Q: What does HSE06-D3(BJ)//r2SCAN+rVV10 give for the reaction MoF6 → MoF5* + F* on unpassivated a-HfO2 slab without adsorbates (1.19 nm² cell) (remark: not checked against measurements; one patch of a glass that a learned potential made)?
A: The reaction energy before product desorption, relative to the separated reactants, with the surface annealed is -3.59 eV.